First-principles data

InPt₂La₂ (P4/mbm, no. 127), Pb-on-In substitution (Pb_In), substitution level 1/6
functional: AM05
near-Fermi-level density of states (DOS, window half-width ≈ 0.4 eV): 0.624 states/eV per atom

AlCu₄CoRu₂ (R3m, no. 160), Pb-on-Al substitution (Pb_Al), substitution level 1/4
functional: r²SCAN+rVV10
near-Fermi-level density of states (DOS, window half-width ≈ 0.4 eV): 0.539 states/eV per atom
DOS spin polarization near E_F: -7.19 %
cell spin magnetic moment: 13.86 μB
highest spin magnetic moment among all atomic sites: 2.135 μB

CuI₃ (P-1, no. 2), neutral O in an interstitial position (Oᵢ), 32-atom simulation cell
functional: PBEsol
near-Fermi-level density of states (DOS, window half-width ≈ 0.4 eV): 0.517 states/eV per atom

ordered Zr₀.₁₂₅Ti₀.₈₇₅N (Cmmm, no. 65), neutral missing Ti atom (v_Ti) (site 2 of 4), 32-atom simulation cell
functional: AM05
near-Fermi-level density of states (DOS, window half-width ≈ 0.4 eV): 0.376 states/eV per atom

RuMo₂TaGe₈ (Pm, no. 6)
functional: HISS
near-Fermi-level density of states (DOS, window half-width ≈ 0.4 eV): 0.170 states/eV per atom

HfWTi2O8 (P-4m2), N substituting for O (next to 1 Ti and 2 W), 12.5% N
functional: WC
near-Fermi-level density of states (DOS, window half-width ≈ 0.4 eV): 0.378 states/eV per atom

Bi₂FeZr₆ (P31m, no. 157), neutral antisite Zr on the Bi sublattice (Zr_Bi), 27-atom simulation cell
functional: LDA
near-Fermi-level density of states (DOS, window half-width ≈ 0.4 eV): 1.079 states/eV per atom

Hf3Ge (P1), neutral Ge vacancy, 32-atom cell
functional: PBEsol
near-Fermi-level density of states (DOS, window half-width ≈ 0.4 eV): 0.927 states/eV per atom

Cu₄Pt₃ (R3, no. 146), Ni-on-Cu substitution (Ni_Cu) (site 1 of 2), substitution level 1/16
functional: SOGGA
near-Fermi-level density of states (DOS, window half-width ≈ 0.4 eV): 0.780 states/eV per atom

NiIrY₂ (Fm-3m, no. 225), neutral missing Ir atom (v_Ir), 32-atom simulation cell
functional: optB88-vdW
near-Fermi-level density of states (DOS, window half-width ≈ 0.4 eV): 0.568 states/eV per atom

ordered Ba₀.₅Sr₀.₅Zn (R3m, no. 160)
functional: HSE12
near-Fermi-level density of states (DOS, window half-width ≈ 0.4 eV): 0.747 states/eV per atom

VMo3N4 (P-6m2), neutral H interstitial, 32-atom cell
functional: LDA
near-Fermi-level density of states (DOS, window half-width ≈ 0.4 eV): 0.391 states/eV per atom

Cu₃BaS₃ (Pm-3n, no. 223), neutral missing S atom (v_S), 28-atom simulation cell
functional: r²SCAN
near-Fermi-level density of states (DOS, window half-width ≈ 0.4 eV): 0.353 states/eV per atom

In₂ZnPdIr₂Ti₃ (Amm2, no. 38)
functional: MS-PBEl
near-Fermi-level density of states (DOS, window half-width ≈ 0.4 eV): 0.539 states/eV per atom

Mg4Au5Al (P4/mmm), neutral Au vacancy (site 1 of 3), 40-atom cell
functional: PBEsol
remark: doubtful
near-Fermi-level density of states (DOS, window half-width ≈ 0.4 eV): 0.263 states/eV per atom

SnGa₃IrScY₂Ge (Pm, no. 6)
functional: N12
near-Fermi-level density of states (DOS, window half-width ≈ 0.4 eV): 0.322 states/eV per atom